Simulation summary

Formula, Symmetry, System, Theory, Result
Pr5Si3, I4/mcm, (105) surface, r²SCAN, surface energy 0.99 J/m2
Zr₆CN₂, P4₂/mnm, -, r²SCAN, net moment 0.00 μB/atom
AgHg₂BS₄, Pmn2₁, phosphorus incorporated on the sulfur sublattice, "the study of a defect (r2SCAN, against HSE06's band edges)", "defect's formation energy in mid-gap, under the growth that favours it 1.18 eV; defect's formation energy in mid-gap on its cheapest site, under the growth that favours it 1.18 eV"
Pu2Al3Si4, Cmce, -, r²SCAN, energy of formation -0.38 eV/atom